gaseous CoCp(CO)(N2)⁻, doublet, anion of: carbonyl(cyclopentadienyl)(dinitrogen)cobalt / ωB97X-D3(BJ) (remark: the ion is at best metastable) / shortest Co-C distance (center to ligand) 1.779 Å / longest Co-C distance (center to ligand) 2.322 Å / Co-N distance (center to ligand) 1.887 Å / C-Co-Cp angle 136 degrees / C-Co-N angle 100 degrees / Cp-Co-N angle 124 degrees
gaseous CoEt(CO)3, name: tricarbonyl(ethyl)cobalt / ωB97X-D3(BJ) / shortest Co-C distance (center to ligand) 1.786 Å / longest Co-C distance (center to ligand) 1.953 Å / smallest C-Co-C angle 90 degrees / largest C-Co-C angle 164 degrees
gaseous Co(EtCp)⁺, quartet, cation of: (ethylcyclopentadienyl)cobalt / ωB97X-D3(BJ) / shortest Co-C distance (center to ligand) 2.136 Å / longest Co-C distance (center to ligand) 2.170 Å
gaseous CoMe(CO)2⁻, doublet, anion of: dicarbonyl(methyl)cobalt / ωB97X-D3(BJ) / shortest Co-C distance (center to ligand) 1.767 Å / longest Co-C distance (center to ligand) 2.042 Å / smallest C-Co-C angle 95 degrees / largest C-Co-C angle 135 degrees
gaseous CoCp(C2H4)2, name: (cyclopentadienyl)bis(ethylene)cobalt / ωB97X-D3(BJ) / shortest Co-C distance (center to ligand) 2.014 Å / longest Co-C distance (center to ligand) 2.110 Å / C2H4-Co-C2H4 angle 99 degrees / C2H4-Co-Cp angle 131 degrees
gaseous Co(CO)(NO)(CNMe), name: carbonyl(methyl isocyanide)(nitrosyl)cobalt / ωB97X-D3(BJ) / shortest Co-C distance (center to ligand) 1.818 Å / longest Co-C distance (center to ligand) 1.914 Å / Co-N distance (center to ligand) 1.713 Å / C-Co-C angle 109 degrees / smallest C-Co-N angle 121 degrees / largest C-Co-N angle 123 degrees
gaseous CoCp(N2), name: (cyclopentadienyl)(dinitrogen)cobalt / ωB97X-D3(BJ) / shortest Co-C distance (center to ligand) 2.113 Å / longest Co-C distance (center to ligand) 2.219 Å / Co-N distance (center to ligand) 1.855 Å / Cp-Co-N angle 140 degrees
gaseous Co(allyl)(CO)3 / PBE0-D3(BJ) / shortest Co-C distance (centre to ligand) 1.755 Å / longest Co-C distance (centre to ligand) 2.070 Å / intrinsic atomic orbital charge on the central Co 0.68 e / Bader charge on the central Co 0.58 e
gaseous Co(CO)2(NO)(OH2)⁻, doublet, in loosely held pieces, anion of: aquadicarbonyl(nitrosyl)cobalt / ωB97X-D3(BJ) / shortest Co-C distance 1.758 Å / Co-N distance 1.708 Å
gaseous Co(CO)4⁺, triplet, cation of: tetracarbonylcobalt / ωB97X-D3(BJ) (remark: a ground state's spin is unsure) / shortest Co-C distance (center to ligand) 1.986 Å / longest Co-C distance (center to ligand) 1.999 Å / smallest C-Co-C angle 98 degrees / largest C-Co-C angle 147 degrees
gaseous Co(CO)(NO)(CNMe)⁺, doublet, cation of: carbonyl(methyl isocyanide)(nitrosyl)cobalt / ωB97X-D3(BJ) / shortest Co-C distance (center to ligand) 1.946 Å / longest Co-C distance (center to ligand) 1.988 Å / Co-N distance (center to ligand) 1.775 Å / C-Co-C angle 103 degrees / smallest C-Co-N angle 122 degrees / largest C-Co-N angle 135 degrees
gaseous CoCp(CO), name: carbonyl(cyclopentadienyl)cobalt / ωB97X-D3(BJ) / shortest Co-C distance (center to ligand) 1.804 Å / longest Co-C distance (center to ligand) 2.221 Å / C-Co-Cp angle 137 degrees